Calculated properties

Crystal	Case	Method	Remark	Result
InP(110) + 2.7 F/nm² (adsorbed on the bare surface)	1.47 nm² cell	r²SCAN+rVV10	a rebuilt layer, which a real surface needn't reach; this method missed its lab check on level shifts	shift of the vacuum level from the unmodified surface, relative to the potential deep in the slab 1.05 eV
hydrogen loss from adsorbed CH3OH (CH3OH* → CH3O* + H*) on the Ir(211) slab carrying 1.6 preadsorbed C5H4Me groups per nm²	1.82 nm² cell	optB88-vdW//rev-vdW-DF2	the same calculation in rev-vdW-DF2 missed its lab check on clean surfaces' barriers	activation barrier relative to the adsorbed reactant 0.46 eV; reverse activation energy relative to the separately adsorbed products 1.19 eV